{"formula": "CaAg", "sg": "Cmcm", "case": "(010) surface, 22.8 Å film", "xc": "DFT (PBE)", "electron work function [eV]": 2.7}
{"formula": "rhombohedral ZrNb₃C₄", "sg": "#166", "xc": "DFT (PBEsol)", "DOS within ~0.4 eV of E_F [states/eV per atom]": 0.333}
{"formula": "tetragonal Cu₂As", "sg": "#129", "case": "(100)-oriented surface, 7.5 Å film", "xc": "DFT (r2SCAN)", "E_surf [J/m2]": 0.9}
{"formula": "Co2CSe", "sg": "Pmn21", "case": "(100) surface, 7.0 Å film", "xc": "DFT (PBE)", "E_surf [J/m2]": 0.6}
{"formula": "tetragonal KLaHf₂O₆", "sg": "#121", "xc": "hybrid DFT (HSE06)", "calculated widest gap in the density of states around E_F [eV]": 5.750, "calculated HOMO-LUMO gap [eV]": 5.750}
{"formula": "ilmenite MgTiO₃", "case": "(112̄0)-oriented surface, 7.6 Å film", "xc": "DFT (PBE)", "average nearest-neighbor distance ⟨d_NN⟩ [Å]": 1.888, "slab thickness between the outermost nuclei [Å]": 6.975, "smallest interatomic separation [Å]": 1.749}
{"formula": "Sn4S4TeSe3", "case": "sheet", "xc": "DFT (PBEsol)", "E_f [eV atom⁻¹]": -0.3}
{"formula": "Mo3Se5S", "case": "sheet", "xc": "HSE06@PBE", "remark": "doubtful", "ionization energy [eV]": 5.6}
{"formula": "ZnO", "case": "(101̄0) surface slab, about 11 Å thick", "xc": "PBE0@PBE", "calculated smallest direct gap [eV]": 3.212}
{"formula": "CsAgF₃ perovskite", "sg": "#140", "xc": "AM05", "DOS within ~0.4 eV of E_F [states/eV per atom]": 0.241}
{"formula": "tetragonal Au", "sg": "#139", "case": "(001)-oriented surface, 10.1 Å film", "xc": "EAM (force field)", "E_surf [J/m2]": 1.6, "measured": "Au (Fm-3m): mean surface energy = 1.41 J/m² (near melting point)"}
{"formula": "chromite (FeCr₂O₄)", "xc": "DFT (PBE)", "largest atomic spin magnetic moment [μ_B]": 3.387}